DFT results

| formula | symmetry | case | functional | remark | result | observed |
|---|---|---|---|---|---|---|
| trigonal ordered Ga0.5Al0.5As | P3m1 | - | DFT (PBEsol) | - | C33 151.1 GPa; C44 32.31 GPa | - |
| tetragonal Fe9CoPd2 | P4/mmm | +1.5% biaxial strain in the (001) plane, other dimensions held | DFT (LDA) | - | electronic density of states near the Fermi level (within about 0.4 eV) 1.008 states/eV per atom; spin polarization near E_F -36.55 %; largest atomic spin magnetic moment 2.758 Bohr magnetons | - |
| tetragonal NiAs2O4 | P42/mbc | - | DFT (PBEsol) | - | net magnetization 0.29 Bohr magnetons per atom | - |
| CsCl-type MnHg | - | - | DFT (PBE) | not the ground state | electronic density of states near the Fermi level (within about 0.2 eV) 0.789 states/eV per atom; Fermi-surface average of v_F 4.429 10⁵ m/s; spin polarization near E_F -59.83 %; largest atomic spin magnetic moment 3.736 Bohr magnetons | ordered moment = 3.9 μB (for Mn, neutron diffraction) |